{"compound": "Mg₃Ir₂PdIn₃", "system": "film, in (101̄0) orientation,, about 13 Å thick (on the ordered crystal's own axes)", "method": "HSE06", "computed band gap E_g [eV]": 0.00}